DFT results

| Formula | System | Theory | Remark | Result |
|---|---|---|---|---|
| appearance of H⁺ from gaseous RhH(CO)2 under electron impact (co-products: Rh(CO)2 + 2 e⁻) | - | ωB97M-V//ωB97X-D3(BJ) | not checked against measurements | thermochemical threshold energy at 0 K 16.38 eV |
| monoclinic hafnia | substitutional boron impurity at the oxygen site, substitutional on Wyckoff letter e (multiplicity 4), CN(Hf) = 3, CN(O) = 1, overall mean neighbour distance 2.19 Å | DD-RSH-CAM | - | distance from the B atom to its nearest neighbour, O (charge 0) 1.48 Å; displacement of the B atom from the lattice site (charge 0) 1.19 Å; distance from the B atom to its nearest neighbour, O (charge -1) 1.56 Å; displacement of the B atom from the lattice site (charge -1) 1.19 Å; distance from the B atom to its nearest neighbour, Hf (charge -3) 2.16 Å; displacement of the B atom from the lattice site (charge -3) 0.95 Å |